Calculated properties

DFT (r2SCAN) gives W (Im-3m) (under a constant hydrostatic tension of 2 GPa, in tension along [100], other stresses relaxed, stress and strain counted from the hydrostatic state) a bond length d of the most stretched W–W pair at a tensile strain of 12.5% of 3.570 Å, a bond length d of the most stretched W–W pair at a tensile strain of 15% of 3.650 Å, a bond length d of the most stretched W–W pair at a tensile strain of 17.5% of 3.729 Å and a bond length d of the most stretched W–W pair at a tensile strain of 20% of 3.808 Å.